Computed values

At the HISS level, Ni$_{2}$PtCoSi$_{4}$ in Amm2 (ordered Amm2 structure with 60% unlike-atom pairs) (remark: doubtful: it includes the strain energy of another functional's geometry) shows a total energy with respect to the I4mm configuration with 100% unlike-atom pairs of 0.472 meV per atom.